| compound | symmetry | system | theory | remark | result |
|---|---|---|---|---|---|
| ferroelectric orthorhombic HfO2 | - | Si(Hf) defect, charge -1, spin 1/2, about C1 symmetry, nucleus: O with 1 Si at 1.70 Å and 2 Hf at 2.09 to 2.24 Å, 1.7 Å from the atom with the most spin | r2SCAN on HSE06 geometries | the electron may be partly the host's own; in a test radical the isotropic part was over 25% off the all-electron value | isotropic ¹⁷O hyperfine coupling a -34.6 MHz; axial ¹⁷O hyperfine coupling b (A∥ = a + 2b) -6.07 MHz |
| alpha-quartz SiO2 | P3221 | Sn on Si's site next to a vacancy of O, charge -1, spin 1/2, about C1 symmetry, nucleus: O with 1 Si at 1.57 Å and 1 Sn at 2.04 Å, 2.04 Å from the atom with the most spin | PBEsol on HSE06 geometries | - | isotropic ¹⁷O hyperfine coupling a -115 MHz; axial ¹⁷O hyperfine coupling b (A∥ = a + 2b) -14.0 MHz; quadrupole coupling eQVzz/h of ¹⁷O -3.96 MHz; net spin on the atom (in its Voronoi cell) 0.104 electrons |